{"formula": "alpha-CdP2O6", "xc": "r²SCAN", "enthalpy of formation [eV/atom]": -2.18}
{"formula": "Fe2IrB", "sg": "No. 63", "xc": "r²SCAN", "ε_2 at 0.5 eV excluding the intraband (Drude) term": 74, "ε_2 at 0.75 eV excluding the intraband (Drude) term": 56, "ε_2 at 1 eV excluding the intraband (Drude) term": 43, "ε_2 at 1.25 eV excluding the intraband (Drude) term": 35, "ε_2 at 1.5 eV excluding the intraband (Drude) term": 31, "ε_2 at 2 eV excluding the intraband (Drude) term": 26}
{"formula": "C13H6CrO5", "sg": "No. 2", "xc": "r2SCAN+rVV10 shifted to the HSE06 gap", "static refractive index n(0)": 2.02, "optical permittivity ε_opt": 4.07, "refractive index at 589 nm": 2.58, "birefringence in the long-wavelength limit": 0.197, "birefringence Δn at 589 nm": 1.290, "threshold energy for direct absorption of 1 per micrometer [eV]": 2.02}
{"formula": "La2IrCu3Ga4", "sg": "No. 115", "xc": "r²SCAN", "La 5d orbital occupancy per atom": 2.2, "E_F-referenced center of mass of the occupied La 5d partial DOS [eV]": -2.50, "La 4f orbital occupancy per atom": 0.2, "E_F-referenced center of mass of the occupied La 4f partial DOS [eV]": -1.79, "Ir 5d orbital occupancy per atom": 8.1, "E_F-referenced center of mass of the occupied Ir 5d partial DOS [eV]": -2.65}
{"formula": "Ti6C4As", "sg": "No. 63", "xc": "r²SCAN", "bare plasma frequency ω_pl [eV]": 2.39, "v_F,rms [×10⁵ m/s]": 3.48, "resistivity–mean free path product (ρλ) [×10⁻¹⁶ Ω m²]": 31.2, "lowest plasma frequency ω_p [eV]": 1.56, "largest principal value of ω_p [eV]": 2.76, "figure of merit ρλ along the optimal transport axis [×10⁻¹⁶ Ω m²]": 22.1}
{"formula": "Na3PuBr6", "sg": "R3", "xc": "r2SCAN+U", "abs(m_spin) on Pu (SOC) [μB]": 4.65, "total spin magnetization with SOC [μB per formula unit]": 4.86}
{"formula": "langbeinite K2Ni2(SO4)3", "xc": "r2SCAN+U shifted to the HSE06 gap", "threshold energy for direct absorption of 10 per micrometer [eV]": 6.10, "absorption coefficient at 589 nm from direct transitions [per μm]": 0.00, "photovoltaic efficiency limit of a 0.5 μm film from direct optical transitions [%]": 0.0}
{"formula": "Zr6SnBi", "sg": "No. 38", "xc": "r²SCAN", "bare conduction-electron plasma energy E_p [eV]": 2.91, "minimum principal-axis bare plasma energy ħω_p,min [eV]": 2.38, "lowest bulk plasmon energy [eV]": 16.45, "opaque-surface solar absorptance α_sol [%]": 43, "VLT (10 nm film) [%]": 22, "spectral extent of optical hyperbolicity [eV]": 0.00}
{"formula": "YScZn", "sg": "No. 107", "xc": "r²SCAN", "average Bader charge of Y [e]": 0.95, "average Bader charge of Sc [e]": 0.83, "average Bader charge of Zn [e]": -1.74}
{"formula": "CsRbNpCl6", "sg": "No. 163", "xc": "r2SCAN+U", "computed minimum direct energy gap [eV]": 2.45, "computed electronic band gap E_g with SOC included [eV]": 2.24}
{"formula": "Ti6Mn5In", "sg": "No. 71", "xc": "r²SCAN", "Ti 3d orbital occupancy per atom": 2.9, "E_F-referenced center of mass of the occupied Ti 3d partial DOS [eV]": -1.67, "Mn 3d orbital occupancy per atom": 5.8, "E_F-referenced center of mass of the occupied Mn 3d partial DOS [eV]": -2.24, "In 5s orbital occupancy per atom": 1.3, "E_F-referenced center of mass of the occupied In 5s partial DOS [eV]": -6.41}
{"formula": "BaNi3Cu2", "sg": "No. 191", "xc": "r²SCAN", "remark": "metallic, and in good metals electrons carry most of the heat", "electronic thermal conductivity from the Wiedemann–Franz law at 300 K [W/m·K]": 31, "Pugh ratio (K/G)": 2.41, "longitudinal speed of sound [km/s]": 4.51, "v_t [km/s]": 2.33, "average acoustic velocity [km/s]": 2.61, "Debye characteristic temperature [K]": 313, "lower limit of lattice thermal conductivity [W/m·K]": 0.83}
{"formula": "Hf3Ir2In3", "sg": "No. 189", "case": "193Ir Mössbauer resonance", "xc": "r²SCAN", "δ(Ir) relative to metallic Ir [mm/s]": 1.54}
{"formula": "RbHgSe", "sg": "Pmm2", "xc": "r2SCAN+rVV10 shifted to the HSE06 gap", "computed blueshift of the absorption onset from the bandgap [eV]": 0.38, "threshold energy for direct absorption of 10 per micrometer [eV]": 3.23, "absorption coefficient at 589 nm from direct transitions [per μm]": 0.00, "photovoltaic efficiency limit of a 0.5 μm film from direct optical transitions [%]": 7.2}
{"formula": "AlCrO2Cl2", "sg": "Pmm2", "xc": "r2SCAN+U+rVV10", "mean atoms-in-molecules (AIM) basin volume for Al [Å3]": 3.5, "mean atoms-in-molecules (AIM) basin volume for Cr [Å3]": 8.1, "mean atoms-in-molecules (AIM) basin volume for O [Å3]": 12.4, "mean atoms-in-molecules (AIM) basin volume for Cl [Å3]": 27.6}
{"formula": "CaZr2Pd3", "sg": "P4/mmm", "xc": "r²SCAN", "enthalpy of formation [eV/atom]": -0.65}
{"formula": "NiCoPdS4", "sg": "No. 74", "xc": "r²SCAN", "ε_2 at 3 eV excluding the intraband (Drude) term": 13, "ε_2 at 5 eV excluding the intraband (Drude) term": 3.3}
{"formula": "CsCO3", "sg": "No. 14", "xc": "r²SCAN", "effective mass of electrons [m₀]": 16.00}
{"formula": "ScCuBeP2", "sg": "No. 156", "xc": "r²SCAN", "nearest-neighbour bond length d(Be–P) [angstrom]": 2.27, "nearest-neighbour bond length d(Cu–P) [angstrom]": 2.27, "nearest-neighbour bond length d(Sc–P) [angstrom]": 2.63}
{"formula": "Hf4Fe2Bi5", "sg": "No. 10", "xc": "r2SCAN+rVV10", "average Bader charge of Hf [e]": 1.35, "average Bader charge of Fe [e]": -1.16, "average Bader charge of Bi [e]": -0.61}
{"formula": "MgFe2(PO4)2", "sg": "No. 15", "xc": "HSE", "computed minimum direct energy gap [eV]": 3.63}
{"formula": "YGa3", "sg": "No. 166", "xc": "r²SCAN", "L* value": 86, "a* value": 0.00, "color parameter b*": 1, "chroma (C*_ab)": 1}
{"formula": "monoclinic EuO(OH)", "xc": "r²SCAN", "H 1s orbital occupancy per atom": 0.3, "centre of gravity of the occupied H 1s states with respect to the top of the valence band [eV]": -6.32}
{"formula": "LaAuTeS", "sg": "No. 166", "xc": "r2SCAN+rVV10", "computed electronic band gap [eV]": 0.00}
{"formula": "Y2Fe3Ir2B4", "sg": "No. 69", "xc": "r²SCAN", "largest sphere-integrated spin magnetisation [μB]": 2.16}
{"formula": "V3Pd2", "sg": "I4/mmm", "xc": "r²SCAN", "Re(ε) at 633 nm": -0.63, "imaginary permittivity ε″ at 633 nm": 32}
{"formula": "alpha-GaO(OH)", "sg": "Pnma", "xc": "HSE", "computed minimum direct energy gap [eV]": 5.48, "computed electronic band gap E_g with SOC included [eV]": 5.46, "experiment": "GaO(OH) (α, Pnma): optical gap 5.27 eV (direct allowed transition, sol-gel dip-coated film on quartz, UV-VIS absorption); GaO(OH) (α, orthorhombic, Pnma): optical gap 5.27 eV (direct allowed, sol-gel film on quartz annealed at 300 C, UV-VIS absorption)"}
{"formula": "C10H6N4O4", "sg": "P21/c", "xc": "r2SCAN+rVV10", "electron effective mass along b [m₀]": 1.6, "electron effective mass along a [m₀]": 3.0}
{"formula": "CHN5O2", "sg": "P21", "xc": "r2SCAN+rVV10", "electron density-of-states effective mass [m₀]": 5.3, "effective conduction band density of states (300 K) [cm⁻³]": 3e+20, "E_CB2 − E_CB1 [eV]": 0.02, "effective mass of a hole (m*_h) [m₀]": 41, "hole density-of-states effective mass [m₀]": 28, "valence-band effective DOS at 300 K [cm⁻³]": 3.6e+21}
{"formula": "C12H12CdO6", "sg": "C2/c", "xc": "r2SCAN+rVV10", "energy above hull (E_hull) [meV per atom]": 148, "crystal binding energy relative to isolated atoms [eV/atom]": 4.96, "D_calc [g/cm3]": 2.07}
{"formula": "MgNb2Pd9", "sg": "P4/mmm", "xc": "r²SCAN", "mean atoms-in-molecules (AIM) basin volume for Mg [Å3]": 5.5, "mean atoms-in-molecules (AIM) basin volume for Nb [Å3]": 12.7, "mean atoms-in-molecules (AIM) basin volume for Pd [Å3]": 16.9}
{"formula": "YMnIrGe2", "sg": "I-4m2", "xc": "r²SCAN", "abs(m_spin) on Mn (SOC) [μB]": 3.50}